We ran r²SCAN on HSE06 geometries on Mg on Al's site next to Zr on Al's site in alpha-Al2O3 (space group R-3c) (charge -1, spin 1/2, about C1 symmetry, nucleus: O with 2 Al at 1.78 to 1.89 Å, 1 Mg at 1.98 Å and 1 Zr at 2.15 Å, 2.15 Å from the atom with the most spin) and found that its nuclear quadrupole coupling constant of ¹⁷O is 1.89 MHz and its integrated spin magnetization in the atom's Voronoi volume is 0.039 electrons.

When Ca on the Ga site next to Fe on the Ga site in β-gallium(III) oxide (charge -1, spin 5/2, on the Ga site with 6 O at a mean 2.00 Å and the Ga site with 6 O at a mean 2.00 Å, about C1 symmetry, nucleus: O with 2 Ga at 1.82 to 1.92 Å and 1 Fe at 1.98 Å, 1.98 Å from the atom with the most spin) is calculated with r²SCAN on HSE06 geometries (remark: the sign means little, as η is near 1), the nuclear quadrupole coupling constant of ¹⁷O is 3.93 MHz.

We ran HSE on La on Hf's site next to Mg on Hf's site in HfO2 (space group Pca21) (charge 0, spin 1/2, about C1 symmetry, nucleus: O with 2 Hf at 2.03 Å and 1 La at 2.37 Å, 2.54 Å from the atom with the most spin) (remark: the electron may be partly the host's own; the sign means little, as η is near 1) and found that its nuclear quadrupole coupling constant of ¹⁷O is 1.01 MHz and its electric field gradient asymmetry parameter is 0.93.